Calculated properties

With MACE-MPA-0 (machine-learned potential), we obtain for ordered Zr0.5Ti0.5O2(001) (#4) (film thickness 5.1 Å) a surface energy of 1.87 J m-2. Calculations on GaAl2N3(11-20) (#156) (film thickness 6.2 Å) with PET-OMat-S+D3(BJ) (machine-learned potential) yield a surface energy of 2.50 J m-2.